DFT results

- Mo at the coincidence interface of Rh(111) with Ta-terminated WC-type TaN(0001), one solute atom per 1.00 nm², matched at 16:13 surface cells, rotated by 13.9°, TaN strained by 1.5% and 1.5%: DFT-r2SCAN (remark: this method missed its lab check; an idealized interface, with no sites tried inside the TaN; the host has moments that may be an artifact; the conductor would break within itself first) Rice-Wang ΔW_sep per solute, solute retained on the cleaved Rh surface (< 0 embrittling) -0.49 eV, ΔW_sep (solute on the Rh fracture surface) -0.08 J m-2
- rutile germanium(IV) oxide, Ru_{Ge}, charge 0, spin 1, about D2h symmetry, nucleus: Ru with 6 O at 1.95 Å, part of the defect and with the most spin: DD-PBE0 on HSE06 geometries (remark: transition-metal guests' couplings missed their lab check; the orbital term is left out, and may be large) one third of the trace of the ¹⁰¹Ru hyperfine tensor 81.8 MHz, ¹⁰¹Ru anisotropic hyperfine constant b (A∥ = a + 2b) -18.9 MHz
- bare Mo(110), band of the symmetric Mo-N stretch of NH bonded to three Mo (one mode per cell) at the reacting site after the step NH2* → NH* + H* (earlier: NH2 is adsorbed alone), 1.1 nm² cell: r2SCAN+rVV10 (remark: not checked against measurements; the product may have lower forms) I_IR per cell (E ⊥ surface) 0.8 km/mol
- antipolar orthorhombic (Pbca) HfO2 with Se on 1.56% of the anion sites, Hf32O63Se periodic cell, no epitaxial constraint, relaxed lattice: r2SCAN+rVV10 CN_eff(Hf) 6.8, average bond distance of Hf to its bonded neighbors 2.139 Å, CN_eff(O) 3.4, average bond distance of O to its bonded neighbors 2.136 Å, CN_eff(Se) 3.5, average bond distance of Se to its bonded neighbors 2.509 Å